Simulation summary

1. Pt/Ir(100) (single adatom): r2SCAN+rVV10 shortest distance to an Ir atom at the most stable adsorption site 2.60 angstrom, Δz from the clean surface's topmost atom, at the most stable binding site 1.76 angstrom, Bader charge in the most favourable adsorption site -0.18 e, abs(ms) of the adatom from Hirshfeld partitioning, lowest-energy adsorption site 0.00 μ_B